La4CuNiO8 in Cmmm
functional: PET-OMat-S (machine-learned potential)
energy of mixing from La2CuO4 and La2NiO4 in the I4/mmm structure: 10.39 meV/atom